Calculated properties

| formula | space group | method | result |
|---|---|---|---|
| Ba4Mn2Fe2O9 | C2 | r²SCAN | largest atomic moment 3.18 μB; magnetisation 0.00 T; lead of parallel spins over the best other order -23 meV per magnetic atom |
| Sr2V2O7 | C2/m | r²SCAN | shear modulus 23 GPa; Young's modulus 61 GPa |